With r2SCAN+rVV10, we obtain for the reaction O-InMe(dmp)* + O3 → O-In(dmp)(OOOMe)* (oxidant's insertion; following O-H* + InMe2(dmp) → O-InMe(dmp)* + CH4; the grafted In is bonded to one O of the surface; dmp = 3-dimethylaminopropyl) on hydroxylated α-cristobalite SiO2(101) with 4.9 single silanols per nm² (lateral cell area of 1.63 nm²) (remark: not checked against measurements; an electron probably moves on adsorption; the surface has already gained unpaired spins) a ΔE_ads before reaction (negative if bound) of -0.81 eV.